Computed values

| Compound | Symmetry | Functional | Net magnetic moment [μB/atom] |
|---|---|---|---|
| Sc₂Rh₄PtB₂Te | No. 127 | DFT-PBEsol | 0.0 |